Calculated properties

V(Sc)[0] (site 1 of 2) in YScAlN3 (C2/m, no. 12) (36 atoms per supercell) was studied in DFT-PBE, where its mean radial displacement of the defect's first coordination shell (positive outward) equals 0.161 Å and its max. displacement of host atoms equals 0.187 Å.
Within DFT-PBEsol, As(Sb)[0] (site 3 of 3) in Al7As4Sb3 (R3m, no. 160) (42 atoms per supercell) is found to have a mean radial displacement of the defect's first coordination shell (positive outward) of -0.150 Å and a max. displacement of host atoms of 0.155 Å.
Within DFT-PBEsol, monoclinic niobium(IV) telluride is found to have a minimum interatomic distance of 2.665 Å.
Within PBE+D3(BJ), the (110) surface of CsCl-type CsH (Pm-3m) (5.4 Å film) is found to have an EA of 0.67 eV.
ScRuP (P-62m, no. 189) was studied in DFT (LDA), where its formation enthalpy equals -1.32 eV per atom.
Within DFT-PBEsol, a NaCl-type tin antimonide(001) slab (15.5 Å thick film) (remark: doubtful: it includes the strain energy of another functional's geometry) is found to have a surface energy σ of 0.37 J/m².
V(Sn)[0] (6-fold site) in spinel tritin tetranitride (Fd-3m, no. 227) (28 atoms per supercell) was studied in HSE03, where its calculated energy separation between the highest filled and lowest empty states equals 0.000 eV, its total magnetization of the cell equals 4 μ_B and its maximum spin magnetic moment on a single atom equals 0.537 μ_B.
Within DFT-PBEsol, the (010) surface of baddeleyite-type TiO2 (P21/c) (7.3 Å film) is found to have an ionisation energy of 5.72 eV. Experiment gives TiO2 (anatase, I41/amd) an ionisation energy of 7.3 eV (valence band maximum relative to vacuum).
a Ga2AlAs2Sb(11-20) slab (P3m1, no. 156) (8.3 Å thick film) was studied in DFT-r2SCAN (remark: doubtful: it includes the strain energy of another functional's geometry), where its surface energy σ equals 0.64 J/m².
W(Ta) in tantalum(III) nitride (TaN) (P-6m2, no. 187) (doped at 1 in 18, biaxially strained by -2.4% in the (0001) plane) was studied in DFT-PBE (remark: doubtful: it includes the strain energy of another functional's geometry), where its substitution energy equals 1.62 eV.
Within DFT-PBEsol, a (11-20)-oriented film of titanium(III) nitride (TiN) (ca. 7 Å thick) is found to have a magnetization M of 0.10 μB per atom.
BaSrF4 (P4/mmm, no. 123) was studied in DFT-PBEsol, where its highest Γ-point phonon frequency of the simulation cell equals 342.2 cm-1 and its energy of mixing ΔE_mix (reference states: BaF2 and SrF2, both in space group Fm-3m) equals 13.41 meV atom⁻¹.
Within MACE-MPA-0+D3(BJ) (machine-learned potential), V(Cl)[0] in orthorhombic NaO4Cl (36 atoms per supercell, pure elements as reference) is found to have a defect formation energy of 1.56 eV.
Within rev-vdW-DF2, an ultrathin sheet of 3R-molybdenum(IV) selenide (N = 4 layers) (remark: doubtful) is found to have an ionisation energy of 4.91 eV.
Ag3Au2CuSn6 (R-3) was studied in LDA (VWN), where its density of states within about 0.4 eV of the Fermi energy equals 0.374 states/eV per atom.
A sheet of HfSeTe (P3m1) (2 layers) was studied in MS2, where its density of states within about 0.2 eV of the Fermi energy equals 0.204 states/eV per atom.